The (0001) surface of Sc4HfAl2 in R-3m (14.5 Å film) was studied in r2SCAN, where its mean distance to the nearest neighbour equals 2.872 Å, its distance between the film's outermost nuclei equals 13.31 Å and its shortest distance between two atoms equals 2.807 Å.
Within r2SCAN, the (1 1 0) Pd₄Te surface in P4̄2₁c (3.8 Å film) is found to have a mean distance to the nearest neighbour of 2.562 Å, a distance between the film's outermost nuclei of 2.530 Å and a shortest distance between two atoms of 2.553 Å.
Within PBEsol, the (10-10) surface of Ca2YGa6 in P6/mmm (12.7 Å film) (remark: doubtful) is found to have a mean distance to the nearest neighbour of 2.737 Å, a distance between the film's outermost nuclei of 11.31 Å and a shortest distance between two atoms of 2.520 Å.
Within r2SCAN, the (1 0 1) Sc₅IrPt₄ surface in P4/mmm (12.8 Å film) is found to have a mean distance to the nearest neighbour of 2.721 Å, a distance between the film's outermost nuclei of 11.98 Å and a shortest distance between two atoms of 2.566 Å.
the (112̄0) Ru₂PtAg surface in R3m (5.4 Å film) was studied in r2SCAN, where its mean distance to the nearest neighbour equals 2.582 Å, its distance between the film's outermost nuclei equals 4.332 Å and its shortest distance between two atoms equals 2.467 Å.
the (1 0 0) BeZn₃Te₄ surface in I4̄2m (14.9 Å film) was studied in HSE06, where its mean distance to the nearest neighbour equals 2.496 Å, its distance between the film's outermost nuclei equals 15.57 Å and its shortest distance between two atoms equals 2.374 Å.
Within r2SCAN, the (1 0 1) RuIr₅Ga₄ surface in P4/mmm (11.2 Å film) is found to have a mean distance to the nearest neighbour of 2.508 Å, a distance between the film's outermost nuclei of 10.66 Å and a shortest distance between two atoms of 2.425 Å.
A (001) surface slab of La₅RuTe₄ (about 10 Å thick (on the ordered crystal's own axes), with Ir for the outermost Ru) was studied in PBEsol, where its mean distance to the nearest neighbour equals 2.962 Å, its height between the outermost atoms equals 6.615 Å and its distance from a replaced site to the nearest atom of the rest of the film equals 2.793 Å.
the (1 1 0) TiPd₄ surface in I4/m (4.4 Å film) was studied in r2SCAN, where its mean distance to the nearest neighbour equals 2.661 Å, its distance between the film's outermost nuclei equals 3.271 Å and its shortest distance between two atoms equals 2.648 Å.
Within PBEsol, the (1 1 0) TaFe surface in Pm3̄m (10.7 Å film) is found to have a mean distance to the nearest neighbour of 2.543 Å, a distance between the film's outermost nuclei of 8.601 Å and a shortest distance between two atoms of 2.449 Å.
the (0 0 1) ordered Ge₀.₅Si₀.₅O₂ surface in P2₁/c (4.7 Å film) was studied in r2SCAN, where its mean distance to the nearest neighbour equals 1.644 Å, its distance between the film's outermost nuclei equals 3.986 Å and its shortest distance between two atoms equals 1.604 Å.
Within PBEsol, the (11-20) surface of GdTlSe2 in R-3m (8.3 Å film) is found to have a mean distance to the nearest neighbour of 2.843 Å, a distance between the film's outermost nuclei of 6.279 Å and a shortest distance between two atoms of 2.720 Å.